First-principles data

Compound & Space group & System & Method & Result \\
\hline
S$_4$Se$_4$Sn$_2$WZr & P$\bar{1}$, triclinic & - & AM05 & density of states N(E) averaged over approximately E$_F$ ± 0.4 eV 0.442 states/eV per atom \\
Pt4TiGa3Ge4 & P-43m & - & optB86b-vdW & density of states N(E) averaged over approximately E$_F$ ± 0.4 eV 0.378 states/eV per atom \\
La$_2$PdSi$_3$ & C2, monoclinic & - & DFT-r2SCAN & density of states N(E) averaged over approximately E$_F$ ± 0.4 eV 0.430 states/eV per atom \\
ordered YSi$_{0.75}$Ge$_{0.25}$ & Cm, monoclinic & - & GAM & density of states N(E) averaged over approximately E$_F$ ± 0.4 eV 0.506 states/eV per atom; E$_{mix}$ (ref. YSi and YGe, both Cmcm) 18.48 meV/atom \\
SnTe$_2$ & P2$_1$/c, monoclinic & - & DFT (LDA) & density of states N(E) averaged over approximately E$_F$ ± 0.4 eV 0.217 states/eV per atom \\
C$_2$CrN$_4$Nb$_4$V & Cm, monoclinic & biaxially strained by +3% in the (100) plane, cell otherwise fixed & r²SCAN+SOC & density of states N(E) averaged over approximately E$_F$ ± 0.4 eV 0.401 states/eV per atom; strain energy E$_s$ 43.11 meV/atom; average in-plane normal stress (+ tensile, − compressive) 21.09 GPa \\
AgZn$_5$ & P$\bar{6}$2m, hexagonal & - & DFT-HSE06 & density of states N(E) averaged over approximately E$_F$ ± 0.4 eV 0.152 states/eV per atom \\
Pd$_3$Sn$_4$ & C2/m, monoclinic & - & AM05 & density of states N(E) averaged over approximately E$_F$ ± 0.4 eV 0.382 states/eV per atom \\
TaNiB4 & Cmmm & - & DFT-HSE06 & density of states N(E) averaged over approximately E$_F$ ± 0.4 eV 0.242 states/eV per atom \\
GeLa$_3$Si$_2$Zn$_3$ & R32, rhombohedral & - & optB88-vdW & density of states N(E) averaged over approximately E$_F$ ± 0.4 eV 0.634 states/eV per atom; maximum zone-centre phonon frequency ω$_{max}$ of the modelled cell 313.1 cm-1; E$_{mix}$ (ref. LaZnSi and LaZnGe, both P$\bar{6}$m2) 0.019 meV/atom \\
Ti3Ta3C2N4 & P3m1 & - & DFT-r2SCAN & density of states N(E) averaged over approximately E$_F$ ± 0.4 eV 0.356 states/eV per atom \\
CuGa$_3$In$_2$O$_6$ & C2/m, monoclinic & +3% (001) biaxial strain & DFT (LDA) & density of states N(E) averaged over approximately E$_F$ ± 0.4 eV 0.214 states/eV per atom \\
paramontroseite VO2 & Pnma & -1% biaxial strain in the (001) plane & DFT-r2SCAN & density of states N(E) averaged over approximately E$_F$ ± 0.4 eV 0.393 states/eV per atom; spin polarization near E$_F$ 99.91 %; maximum local spin moment 0.910 μ_B; strain energy E$_s$ 1.295 meV/atom; average in-plane normal stress (+ tensile, − compressive) -2.078 GPa \\
IrRuSr$_4$ & P4/mmm, tetragonal & - & OFR2 & density of states N(E) averaged over approximately E$_F$ ± 0.4 eV 0.810 states/eV per atom \\
Sc6As2PS3 & C2/m & - & DFT-HSE06 & density of states N(E) averaged over approximately E$_F$ ± 0.4 eV 0.323 states/eV per atom; maximum zone-centre phonon frequency ω$_{max}$ of the modelled cell 346.1 cm-1; E$_{mix}$ (ref. Sc$_2$AsS and Sc$_2$PS, both R$\bar{3}$m) 1.395 meV/atom \\
AuHf$_4$Ir & P4/mmm, tetragonal & - & HSEsol & density of states N(E) averaged over approximately E$_F$ ± 0.4 eV 0.389 states/eV per atom \\
AsGa$_3$N$_2$ & Imm2, orthorhombic & - & LAK & density of states N(E) averaged over approximately E$_F$ ± 0.4 eV 0.031 states/eV per atom \\
SrPd4Ag & F-43m & - & DFT-PBEsol & density of states N(E) averaged over approximately E$_F$ ± 0.4 eV 0.621 states/eV per atom; polycrystalline shear modulus in the Voigt-Reuss-Hill approximation 40.85 GPa; Young's modulus (Voigt–Reuss–Hill average) 110.1 GPa; C11 165.8 GPa; C12 97.00 GPa; C44 45.81 GPa \\
As$_6$Ca$_3$W$_2$ & I4/mmm, tetragonal & - & DFT-HSE06 & density of states N(E) averaged over approximately E$_F$ ± 0.4 eV 0.463 states/eV per atom \\
ZnTa3B8 & P6/mmm & - & r²SCAN-L & density of states N(E) averaged over approximately E$_F$ ± 0.4 eV 0.243 states/eV per atom \\
C$_4$Cr$_4$N$_2$NbTa & Imm2, orthorhombic & - & r²SCAN+rVV10 & density of states N(E) averaged over approximately E$_F$ ± 0.4 eV 0.339 states/eV per atom \\
AlW & Pm$\bar{3}$m, cubic & - & AM05 & density of states N(E) averaged over approximately E$_F$ ± 0.4 eV 1.094 states/eV per atom; orientationally averaged unscreened plasma frequency 7.708 eV; (ρλ)_avg over directions 5.028 10⁻¹⁶ Ω m²; structural energy difference relative to the P4/nmm form 457.9 meV/atom \\
AlAs$_2$In$_5$N$_4$ & P3m1, trigonal & - & WC & density of states N(E) averaged over approximately E$_F$ ± 0.4 eV 0.163 states/eV per atom \\
Al$_3$C$_4$Si$_2$Ti$_3$ & P$\bar{3}$m1, trigonal & - & r²SCAN+SOC & density of states N(E) averaged over approximately E$_F$ ± 0.4 eV 0.241 states/eV per atom \\